DFT results

An O atom (bonded to 3 Al at 1.81 to 1.88 Å; 1.8 Å from the defect's centre; 3.6 Å into the amorphous Al2O3 from the interface) at an O vacancy (charge +2; 5.2 Å into the amorphous Al2O3 from the interface) in a stack of a-Al$_{2}$O$_{3}$/a-SiO$_{2}$ stack was studied in hybrid DFT (HSE06) (remark: one small model of the interface; includes a wider rearrangement of the stack), where its O IAO charge (ground state) equals -0.88 e.
An O atom (bonded to 1 H at 0.97 Å and 3 Al at 1.91 to 1.99 Å; bonded to the added H; 4.6 Å into the amorphous Al2O3 from the interface) at interstitial H (charge +1; 3.6 Å into the amorphous Al2O3 from the interface) in a stack of a-Al$_{2}$O$_{3}$/a-In$_{3}$GaZn$_{2}$O$_{8}$ stack was studied in hybrid DFT (HSE06) (remark: one small model of the interface; includes a wider rearrangement of the stack), where its O IAO charge (ground state) equals -0.73 e.
Within hybrid DFT (HSE06), an O atom (bonded to 1 B at 1.37 Å and 1 Si at 1.66 Å with an angle of 144°; bonded to the added B; 5.4 Å into the amorphous Si4O5N2 from the interface) at a Si dangling bond (backed by two N and one O) with B in place of the Si (charge 0; 4.0 Å into the amorphous Si4O5N2 from the interface) in a stack of Si$_{4}$O$_{5}$N$_{2}$ film on the Si(001) substrate (remark: one small model of the interface) is found to have an O IAO charge (ground state) of -0.69 e.
An O atom (bonded to 1 O at 1.45 Å, 1 Hf at 2.11 Å and 1 In at 2.17 Å; 4.5 Å from the defect's centre; 0.2 Å into the amorphous In2O3 from the interface) at Al on In's site with added H (charge +3; 4.1 Å into the amorphous In2O3 from the interface) in a stack of amorphous HfO2 on amorphous In2O3 was studied in hybrid DFT (HSE06) (remark: one small model of the interface; includes a wider rearrangement of the stack), where its O IAO charge (ground state) equals -0.40 e.
An O atom (bonded to 3 Hf at 2.01 to 2.11 Å; 2.5 Å from the defect's centre; 4.5 Å into the amorphous HfO2 from the SiO2/HfO2 interface nearest the channel's upper face) at an O vacancy (charge 0; 3.5 Å into the amorphous HfO2 from the SiO2/HfO2 interface nearest the channel's upper face) in a stack of HfO2/SiO2 on Si(001) was studied in hybrid DFT (HSE06) (remark: one small model of the interface), where its O IAO charge (ground state) equals -0.76 e.
An O atom (bonded to 3 Zr at 2.00 to 2.22 Å; 2.2 Å from the defect's centre; 5.2 Å into the amorphous Hf0.5Zr0.5O2 from the interface) at an O vacancy (charge -2; 5.6 Å into the amorphous Hf0.5Zr0.5O2 from the interface) in a stack of a-Hf$_{0.5}$Zr$_{0.5}$O$_{2}$/a-SiO$_{2}$ stack was studied in hybrid DFT (HSE06) (remark: one small model of the interface; includes a wider rearrangement of the stack), where its O IAO charge (ground state) equals -0.77 e.
An O atom (bonded to 2 Zn at 1.93 to 2.03 Å, 1 Ga at 1.95 Å and 1 In at 2.04 Å; 2.6 Å from the defect's centre; 3.4 Å into the amorphous InGaZnO4 from the interface) at an O vacancy with added Cl (charge +1; 3.3 Å into the amorphous InGaZnO4 from the interface) in a stack of a-SiO$_{2}$/a-InGaZnO$_{4}$ stack was studied in hybrid DFT (HSE06) (remark: one small model of the interface; includes a wider rearrangement of the stack), where its O IAO charge (ground state) equals -1.00 e.
Within hybrid DFT (HSE06), an O atom (bonded to 1 H at 1.05 Å and 2 Si at 1.72 to 1.73 Å; bonded to the added H; 4.2 Å into the amorphous SiO2 from the interface) at interstitial H (charge +1; 4.8 Å into the amorphous SiO2 from the interface) in a stack of SiO$_{2}$/Si$_{0.75}$Ge$_{0.25}$(001) system with the in-plane lattice parameter fixed to that of Si (remark: one small model of the interface; the alloy is an ordered stand-in) is found to have an O IAO charge (ground state) of -0.79 e.
An O atom (bonded to 1 Si at 1.58 Å and 1 Ga at 1.85 Å with an angle of 115°; 2.6 Å from the defect's centre; 1.4 Å into the amorphous SiO2 from the interface at the N face (000-1) of GaN) at an O vacancy (charge 0; 1.7 Å into the amorphous SiO2 from the interface at the N face (000-1) of GaN) in a stack of SiO$_{2}$ on the polar planes of GaN was studied in hybrid DFT (HSE06) (remark: one small model of the interface), where its O IAO charge (ground state) equals -0.87 e.
Within hybrid DFT (HSE06), an added O atom (bonded to 3 Ga at 1.92 to 1.93 Å; 1.2 Å into the GaN from the interface at the N face (000-1) of GaN) at an N dangling bond (backed by three Ga) with O in place of the N (charge 0; 1.2 Å into the GaN from the interface at the N face (000-1) of GaN) in a stack of Al2O3 on GaN(0001) (remark: one small model of the interface; the glass has partly ordered) is found to have an O IAO charge (ground state) of -0.74 e.
An O atom (bonded to 1 H at 1.00 Å, 2 Hf at 2.12 to 2.56 Å and 1 Zn at 2.17 Å; bonded to the added H; 1.0 Å into the amorphous HfO2 from the interface) at Al on In's site with added H (charge +1; 0.6 Å into the amorphous In3GaZn2O8 from the interface) in a stack of a-HfO$_{2}$/a-In$_{3}$GaZn$_{2}$O$_{8}$ stack was studied in hybrid DFT (HSE06) (remark: one small model of the interface), where its O IAO charge (ground state) equals -0.89 e.
Within hybrid DFT (HSE06), an O atom (bonded to 1 H at 0.98 Å, 1 Si at 1.68 Å and 1 Hf at 2.33 Å; bonded to the added H; 1.5 Å into the amorphous SiO2 from the interface) at an O vacancy with added 2 H (charge +4; 0.1 Å into the amorphous SiO2 from the interface) in a stack of m-HfO$_{2}$(001) on a-SiO$_{2}$ (remark: one small model of the interface; the passivant doesn't stay bonded at the defect) is found to have an O IAO charge (ground state) of -0.81 e.
An O atom (bonded to 1 H at 1.02 Å and 2 Si at 1.76 to 1.81 Å; bonded to the added H; 2.7 Å into the amorphous SiO2 from the interface at the Si face (0001) of 4H-SiC) at an O vacancy with added 2 H (charge +2; 1.2 Å into the amorphous SiO2 from the interface at the Si face (0001) of 4H-SiC) in a stack of 4H-SiC with SiO$_{2}$ films on its polar faces was studied in hybrid DFT (HSE06) (remark: one small model of the interface; the passivant doesn't stay bonded at the defect), where its O IAO charge (ground state) equals -0.76 e.